formula; case; method; remark; vacuum work function [eV]
NbCr2Se6; neutral Se vacancy (next to 1 Cr and 2 Nb) in a sheet, 27-atom cell; LDA; doubtful; 5.53